formula	space group	system	theory	VBM depth below vacuum [eV]
K3In2Te4	P-1	(100) surface	DFT (r2SCAN)	3.9
InO3Rb3	P21/c	(100) slab	DFT (r2SCAN)	2.8